Compound & Symmetry & Case & Functional & Average DOS within approximately ±0.2 eV of the Fermi level [states/eV per atom] & Electron spin polarization in an energy window around E_F [%] & Maximum local spin moment [μ_B] & Strain energy [meV atom⁻¹] & Average of the two in-plane principal stresses (tension taken as positive) [GPa] \\
\hline
orthorhombic Fe2PtNi5 & Pmmm & -3% biaxial strain in the (001) plane & DFT-PBE & 0.824 & -58.51 & 2.936 & 19.63 & -9.266 \\